DFT results

compound  case  method  remark  result
F-terminated amorphous HfO2 (6.7 F nm⁻²)  reaction F* + Hf(NEtMe)4 → NEtMe* + HfF(NEtMe)3 (Hf(NEtMe)4 = tetrakis(ethylmethylamido)hafnium), 1.19 nm² surface unit cell  r2SCAN+rVV10  crowded by its periodic images; one patch of a glass that a learned potential made; the slab has a lower form  net Bader charge of the reacting F atom at the TS -0.78 e; net Bader charge of the reacting N atom at the TS -1.24 e
TiN(111) with a full O overlayer on the next-layer N sites, a third of it H-terminated, carrying O-MoO2Br* from MoO2Br2 + O-H* → O-MoO2Br* + HBr  reaction MoO2Br* + H2 → MoHOBr(OH)*, surface cell area 0.93 nm², p = 10 Pa  transition-state theory on optB88-vdW//r2SCAN+rVV10  not checked against measurements; a higher saddle may lie on the way; other bonds change too; the product can fall back, so it assumes a further step that takes 1 s; the reference surface relaxed to a lower form  log10 of the net turnover frequency in s⁻¹ at 150 °C, neglecting competing reactions -14.9; log10 of the net turnover frequency in s⁻¹ at 250 °C, neglecting competing reactions -14.1; log10 of the net turnover frequency in s⁻¹ at 350 °C, neglecting competing reactions -13.6; log10 of the net turnover frequency in s⁻¹ at 450 °C, neglecting competing reactions -13.2
bare Cu(111)  (2,4-dimethylpentadienyl)(ethylcyclopentadienyl)ruthenium adsorbed on a full inhibitor layer of butanethiol (bound by BuSH → C4H9S* + ½ H2; 6.1 per nm²), less one molecule per cell,, 1.48 nm² cell, gas at 10 Pa  transition-state theory on optB88-vdW//r2SCAN+rVV10  not checked against measurements; with estimated vibrations  base-10 logarithm of the equilibrium fractional coverage of the intact adsorbate at 250 °C, without reactions -7.8
bare W(110)  reaction C5H14NSi* + H2 → SiMe3(NMe2) + H* at a full inhibitor layer of (dimethylamino)trimethylsilane (bound by SiMe3(NMe2) → SiC5H14N* + ½ H2; 2.0 per nm²), 1.48 nm² cell  rev-vdW-DF2//r2SCAN+rVV10  r2SCAN+rVV10 missed its lab check on layers' densities and losses; the saddle may be that of another motion  activation energy Ea referenced to the adsorbed state 0.30 eV; ΔETS (vs. separated reactants) 0.26 eV; max ΔE‡ from a minimum on the path 1.41 eV
methyl-terminated amorphous SiO2 with residual OH (2.8 Si-CH3 and 1.4 OH per nm²), a model of SiOCH  reaction O-H* + Co(iPr-amd)2 → O-Co(iPr-amd)* + HiPr-amd (Co(iPr-amd)2 = bis(N,N'-diisopropylacetamidinato)cobalt) at a full inhibitor layer of (dimethylamino)trimethylsilane (bound by SiMe3(NMe2) + H* → SiC3H9* + C2H7N; 0.7 per nm²), 1.45 nm² surface unit cell  optB88-vdW//r2SCAN+rVV10  not checked against measurements; from a constrained structure, not a true saddle; one patch of a glass that a learned potential made; the slab may have a lower form  ΔETS (vs. separated reactants) -0.80 eV; activation energy Ea referenced to the adsorbed state 0.42 eV; shift of the transition-state energy by the inhibitor, inhibited less uninhibited surface, each at its best site 0.44 eV
bare Ru(0001)  reaction HfCl4 → HfCl3* + Cl* at a full inhibitor layer of benzenethiol (bound by PhSH → C6H5S* + ½ H2; 1.9 per nm²), less one molecule per cell,, 1.57 nm² cell, gas at 10 Pa  transition-state theory on optB88-vdW//r2SCAN+rVV10  not checked against measurements; the product can fall back, so it assumes a further step that takes 1 s; with estimated vibrations  log10 of the net turnover frequency in s⁻¹ at 150 °C, neglecting competing reactions -2.5; log10 of the net turnover frequency in s⁻¹ at 250 °C, neglecting competing reactions -1.9; log10 of the net turnover frequency in s⁻¹ at 350 °C, neglecting competing reactions -1.5